Calculated properties

SevenNet-l3i5+D3(BJ) (machine-learned potential) predicts that the (010) surface of MgGa2GeO6 in C2/c (10.4 Å film) has an E_surf of 1.26 J m-2. HSE06 gives Pb substituting for Sb in TiPd5Sb in P4/mmm (1 in 4) a substitution energy E_sub of 0.51 eV. PBEsol+D3(BJ) gives an Oᵢ (q = 0) center in SnCu₆O₈ in Fm-3m (30 atoms per supercell) an electronic DOS in a window of about ±0.4 eV centered on the Fermi energy of 0.548 states/eV per atom. PBEsol predicts that the (010) facet of Cd₂PbSe₃ in C2/c (t_film = 12.3 Å) has an E_vac − E_CBM of 4.18 eV. r2SCAN predicts that the (110) facet of Zn₄Pd₅Sc in P4/mmm (t_film = 9.0 Å) has a calculated VBM–CBM gap of 0.00 eV. MS-B86bl predicts that a Mg_Sb (q = 0) center (site 3 of 3) in Ni₃La₂MgSb₄ in P-4m2 (30-atom cell, chemical potentials of the pure elements) (remark: doubtful: it includes the strain energy of another functional's geometry) has a defect formation enthalpy ΔH_f of 2.08 eV. SCAN+rVV10 gives Mg₅SrSe₆ in C2/m a calculated VBM–CBM gap of 2.80 eV. rVV10 gives Al substituting for Sn in SnSe5 in C2/m (1 in 6) a substitution energy E_sub of -0.61 eV.